Simulation summary

Sn3N4 (No. 159), -1.2% uniaxial strain along [1-100] / SevenNet-l3i5 (machine-learned potential) / energy difference ΔE with respect to the unstrained lattice: 0.894 meV/atom / axial stress under uniaxial loading (tensile positive): -1.347 GPa
Tl4Ga4SSe7 (Pm), +2% biaxial strain in the (001) plane / rev-vdW-DF2 / energy difference ΔE with respect to the unstrained lattice: 4.517 meV/atom / mean biaxial stress (tension positive): 1.312 GPa
TiNiGe (Pnma), -1.2% biaxial strain in the (010) plane / PET-OMAD-S (machine-learned potential) / energy difference ΔE with respect to the unstrained lattice: 3.277 meV/atom / mean biaxial stress (tension positive): -3.181 GPa
Ga3AlO6 (Cm), +1% uniaxial strain along [010] / PET-MAD-S 1.6 (machine-learned potential) / energy difference ΔE with respect to the unstrained lattice: 0.827 meV/atom / axial stress under uniaxial loading (tensile positive): 2.679 GPa
KAsO2 (No. 57), +2% biaxial strain in the (100) plane / DFT (PBEsol) / energy difference ΔE with respect to the unstrained lattice: 3.510 meV/atom / mean biaxial stress (tension positive): 1.705 GPa
CdHgZn2S4 (No. 156), -1% biaxial strain in the (10-10) plane / SevenNet-l3i5+D3(BJ) (machine-learned potential) / energy difference ΔE with respect to the unstrained lattice: 1.241 meV/atom / mean biaxial stress (tension positive): -0.894 GPa
Sb2S3, nanosheet, -1% biaxial strain in its plane / PBEsol+D3 / energy difference ΔE with respect to the unstrained lattice: 1.669 meV/atom / mean in-plane 2D stress (positive = tensile): -1.067 N/m
In2PAs (No. 115), +2.25% uniaxial strain along [001] / r2SCAN meta-GGA / energy difference ΔE with respect to the unstrained lattice: 2.528 meV/atom / axial stress under uniaxial loading (tensile positive): 1.335 GPa
Si2SnGe (No. 157), -2% biaxial strain in the (0001) plane / DFT (PBEsol) / energy difference ΔE with respect to the unstrained lattice: 10.57 meV/atom / mean biaxial stress (tension positive): -3.660 GPa
Hf2SnSiO8 (No. 119), +2.4% uniaxial strain along [110], other dimensions held / r2SCAN meta-GGA / energy difference ΔE with respect to the unstrained lattice: 5.738 meV/atom / axial stress under uniaxial loading (tensile positive): 6.292 GPa
SnGe3Si2N8 (No. 6), +1.2% biaxial strain in the (001) plane / DFT (PBE) / energy difference ΔE with respect to the unstrained lattice: 2.776 meV/atom / mean biaxial stress (tension positive): 3.035 GPa
Ba2ZrSnO6 (No. 123), +3% biaxial strain in the (100) plane, other dimensions held / DFT (PBEsol) / energy difference ΔE with respect to the unstrained lattice: 27.37 meV/atom / mean biaxial stress (tension positive): 9.655 GPa
NiCu5 (No. 123), +1% uniaxial strain along [100], other dimensions held / MEAM (force field) / energy difference ΔE with respect to the unstrained lattice: 0.879 meV/atom / axial stress under uniaxial loading (tensile positive): 2.364 GPa
YSc4N5 (No. 71), +0.8% biaxial strain in the (001) plane / PET-OMAD-S+D3(BJ) (machine-learned potential) / energy difference ΔE with respect to the unstrained lattice: 2.190 meV/atom / mean biaxial stress (tension positive): 3.703 GPa
GeSi3 (No. 160), -0.75% biaxial strain in the (0001) plane / GFN1-xTB (tight binding) / energy difference ΔE with respect to the unstrained lattice: 1.406 meV/atom / mean biaxial stress (tension positive): -1.339 GPa
rock-salt InN (No. 225), +1.5% biaxial strain in the (001) plane, other dimensions held / DFT-LDA / energy difference ΔE with respect to the unstrained lattice: 7.220 meV/atom / mean biaxial stress (tension positive): 5.854 GPa